Simulation summary

According to r2SCAN, TmNi2B2C [I4/mmm] has a color coordinate L* of 76, an a* value of 4, a CIE b* of 0.00 and a CIE 1976 a,b chroma of 4.

According to r2SCAN, Hf₆FeCo₅ [Immm, orthorhombic] has a spontaneous magnetization of 0.31 T and a P(EF) of 65 %.

At the r2SCAN level, Lu₃AgO₆ [P1̄, triclinic] shows a mean atomic volume of 12.8 Å³ per atom.

At the r2SCAN level, V₂Mo₃Cr₄ [P3̄m1, trigonal] shows a density of states at the Fermi level of 0.53 per eV per atom.

According to r2SCAN+rVV10, La₃Au₂Sb₃ [P6₃/mmc, hexagonal] has a bulk modulus B of 70 GPa.

At the r2SCAN+rVV10 level, CsDyS₂ [R3̄m, rhombohedral] shows a number of electrons in occupied 5p states per Cs atom of 5.9, an occupied Cs 5p band center relative to the valence band maximum of -8.01 eV, a number of electrons in occupied 5d states per Dy atom of 1.8, a number of electrons in occupied 3p states per S atom of 4.9 and an occupied S 3p band center relative to the valence band maximum of -1.40 eV.

According to r2SCAN+U, SrCo₃(PO₄)₃ [Imma, orthorhombic] has a mean atomic volume of 11.9 Å³ per atom.

At the r2SCAN level, LaY₂Cu₄Ga₂ [C2/m, monoclinic] shows a bare conduction-electron plasma energy Ep of 3.64 eV, a minimum principal-axis bare plasma energy ħω_p,min of 2.87 eV, a ħω of the lowest plasmon of 12.92 eV, a plasmonic FOM (−Re ε/Im ε) at 633 nm of 0.75, a solar absorptance of an opaque sample of 36 % and a visible transmittance T_vis at a film thickness of 10 nm of 36 %.